{"formula": "Ir-Zn compound IrZn2", "sg": "I4/mmm", "xc": "G₀W₀@r2SCAN", "excited-electron lifetime at 2 eV from one-shot GW [fs]": 8.1, "G0W0 electron inelastic scattering length at 2 eV [nm]": 7.5, "G0W0 electron inelastic scattering length at 5 eV [nm]": 3.1, "hot-hole lifetime at 2 eV (G0W0) [fs]": 6.7, "hot-hole inelastic mean free path λ_h at 2 eV from one-shot GW [nm]": 2.1}
{"formula": "VCs3Te3Se", "sg": "Pnma", "case": "temperature: 300", "xc": "r2SCAN+rVV10", "max. principal κ_L (300 K, BTE, r2SCAN) [W/m-K]": 0.20, "directionally averaged lattice thermal conductivity κ_l at 300 K for a monoisotopic composition (Peierls–Boltzmann equation, r2SCAN) [W/m-K]": 0.19, "four-phonon contribution to the total scattering rate of heat-carrying phonons at 300 K (BTE, r2SCAN) [%]": 27.0, "phonon mean free path at which the normalized cumulative κ_L reaches 0.5 (BTE with r2SCAN, T = 300 K) [nm]": 2.7, "a-axis lattice thermal conductivity at 300 K (r2SCAN, phonon BTE) [W/m-K]": 0.17, "component of the lattice thermal conductivity tensor along b at 300 K (DFT-r2SCAN, BTE) [W/m-K]": 0.20}
{"formula": "SnGeO3", "sg": "R-3", "xc": "r2SCAN", "crystallographic density D_x [g/cm³]": 5.15, "energy relative to competing phases [meV per atom]": 1, "cohesive energy (E_coh) [eV/atom]": 4.80}
{"formula": "gallium aluminum arsenide (GaAl3As4)", "sg": "P-43m", "xc": "HSE06", "net magnetic moment μ [μB/atom]": 0.0}
{"formula": "ZnSe", "sg": "Fm-3m", "xc": "r2SCAN, for the best-conducting or the mean polarisation", "photon energy at which the imaginary part of the interband dielectric function reaches 1 (highest-conductivity polarization or polarization average) [eV]": 2.31, "lowest plasmon energy (best-conducting or mean polarization) [eV]": 0.71}
{"formula": "LiSr3Y3Sn5O18", "sg": "P21/m", "xc": "r2SCAN with the gap of HSE06, with independent particles", "largest principal refractive index in the long-wavelength limit": 1.98, "E_0 (Wemple-DiDomenico model) [eV]": 10.0}
{"formula": "GdSbSiO6", "sg": "P312", "xc": "r2SCAN", "K_0 [GPa]": 177}
{"formula": "Ge3Te2Se", "sg": "P3m1", "case": "temperature: 900, bands: hse06, carriers: electrons, doping: 19", "xc": "phonons at Γ and the response to a field (r2SCAN+rVV10)", "relative permittivity ε_r (static, AMSET input)": 83.4, "effective POP energy [meV]": 20}
{"formula": "actinium copper oxide (AcCuO2)", "sg": "R-3m", "xc": "r2SCAN+U", "crystallographic density D_x [g/cm³]": 6.75, "energy relative to competing phases [meV per atom]": 9}
{"formula": "rutile tin(IV) oxide", "sg": "P4_2/mnm", "experiment": "size of the birefringence = 0.096 (cassiterite (tetragonal)), refractive index = 2.006 (rutile)", "xc": "r2SCAN, of the electrons alone, at long wavelengths", "optical birefringence": 0.086, "refractive index": 2.029}
{"formula": "RhBO3", "sg": "R-3c", "xc": "HSE06", "volume per atom [Å³ per atom]": 9}
{"formula": "titanium tantalum oxide (TiTaO4)", "sg": "Pmn2_1", "case": "(021) surface", "xc": "r2SCAN", "specific surface energy [J/m^2]": 1.1}
{"formula": "hafnium tantalum oxide (HfTa2O6)", "sg": "P4_2/mnm", "xc": "r2SCAN", "crystallographic density D_x [g/cm³]": 9.74, "energy relative to competing phases [meV per atom]": 103, "cohesive energy (E_coh) [eV/atom]": 7.46}
{"formula": "Al20Si4P15", "sg": "Pmma", "xc": "r2SCAN", "shear modulus μ [GPa]": 40, "elastic modulus (E) [GPa]": 103}
{"formula": "bismuth sesquioxide", "sg": "Pnma", "xc": "r2SCAN+rVV10", "net magnetic moment μ [μB/atom]": 0.0}
{"formula": "indium zirconium sulfide (In2ZrS4)", "sg": "Imma", "xc": "r2SCAN", "crystallographic density D_x [g/cm³]": 4.40, "energy relative to competing phases [meV per atom]": 138, "cohesive energy (E_coh) [eV/atom]": 4.22, "N(E_F) [per eV per atom]": 0.53}
{"formula": "AlCdCaKS4", "sg": "Pc", "xc": "r2SCAN", "ε_inf": 4.27, "lowest zone-center optical phonon frequency [cm^-1]": 54, "ω_max(Γ) with LO–TO splitting [cm^-1]": 494, "mean polar phonon frequency [cm^-1]": 167}
{"formula": "Sn2Ag3Ge3P6", "sg": "I-43m", "case": "temperature: 900, bands: hse06, carriers: electrons, doping: 19", "xc": "phonons at Γ and the response to a field (r2SCAN)", "relative permittivity ε_r (static, AMSET input)": 23.7, "effective POP energy [meV]": 16}
{"formula": "W5Mo4Re3C12", "sg": "Amm2", "case": "gap: HSE06", "xc": "Meep, on r2SCAN", "mask-induced best-focus difference between two pitches [nm]": 6.2, "photomask dense-line image contrast [%]": 97.8}
{"formula": "copper arsenide (CuAs2)", "sg": "Pca2_1", "xc": "HSE06", "formation energy [eV/atom]": 0.0}
{"formula": "TiRhBi", "sg": "F-43m", "case": "temperature: 600, carriers: electrons, doping: 19", "xc": "AMSET, without screening, in r2SCAN with spin-orbit coupling", "n-type carrier mobility at 600 K computed with AMSET [cm2/V·s]": 7, "AMSET thermopower at n = 10¹⁹ cm⁻³ and T = 600 K [uV/K]": -599, "maximum n-type power factor at 600 K (AMSET) [μW/(cm K²)]": 40.3}
{"formula": "ZnAs2Cl2(11-26)", "sg": "R-3m", "xc": "r2SCAN+rVV10", "specific surface energy [J/m^2]": 0.5}
{"formula": "VBrF2", "sg": "C2/m", "xc": "r2SCAN+U+rVV10", "calculated band gap [eV]": 1.0}
{"formula": "calcium platinum oxide (Ca2PtO4)", "sg": "Pbca", "xc": "r2SCAN", "K_0 [GPa]": 137}
{"formula": "Al3Ga3Os5Ru4Si9", "sg": "P-1", "xc": "HSE06", "calculated band gap [eV]": 0.8}
{"formula": "Co-Cu compound CoCu3", "sg": "P-6m2", "xc": "r2SCAN", "formation energy [eV/atom]": 0.1}
{"formula": "SnGeTe2", "sg": "R3m", "case": "temperature: 900, bands: hse06, carriers: holes, doping: 19", "xc": "strained cells' stresses (r2SCAN)", "input longitudinal modulus for the AMSET calculation [GPa]": 57}
{"formula": "Zr2ScB2N2", "sg": "R-3m", "xc": "PBEsol", "phonon-limited resistivity along the most conductive direction at 300 K [μΩ·cm]": 9.73, "electrical resistivity anisotropy ratio (max/min)": 1.86, "ρ_ph(77 K) from Ziman's resistivity formula [μΩ·cm]": 0.56, "phonon-limited temperature coefficient of resistivity α (300 K) [% per K]": 0.495, "Drude relaxation time at 300 K [fs]": 18.6, "PBEsol plasma energy [eV]": 4.79}
{"formula": "vanadium gallium arsenide (V6GaAs)", "sg": "P4/mmm", "xc": "r2SCAN+rVV10", "volume per atom [Å³ per atom]": 14}
{"formula": "Cu2YCa2Si2S", "sg": "P6_3/mmc", "xc": "r2SCAN", "formation energy [eV/atom]": -1.0}
{"formula": "barium molybdenum oxide (Ba4Mo6O19)", "sg": "I23", "case": "(211) surface", "xc": "r2SCAN", "remark": "may be polar", "specific surface energy [J/m^2]": 0.7}
{"formula": "LiAlC2N4", "sg": "I-42d", "xc": "B3LYP, of the electrons alone, at long wavelengths", "optical birefringence": 0.456, "refractive index": 1.658}